| formula | symmetry | case | theory | OH adsorption energy (RPBE) [eV] | OOH adsorption energy (RPBE) [eV] | E_ads(OH) − E_ads(OOH) (RPBE) [eV] |
|---|---|---|---|---|---|---|
| cubic barium ruthenium oxide (Ba4Ru6O19) | I23 | (1 0 0) slab, slab: large | RPBE | 0.19 | 3.32 | -3.13 |